SiC in P63mc, Tl on Si's site at the single Shockley stacking fault (3,1) on (0001), 4H polytype, Zhdanov numbers counted towards the Si face, charge -1, relative to its hexagonal site in the bulk on the polar fault's lower-energy side; PBEsol on rescaled r²SCAN geometries (VASP) (remark: not checked against measurements; uncertain by about 0.005 eV from the potential step across the fault); site energy at 0.9 Å from the fault center toward the anion face (cubic stacking): 0.014 eV; segregation energy in a hexagonally stacked layer 1.6 Å from the fault centre towards the cation face: -0.069 eV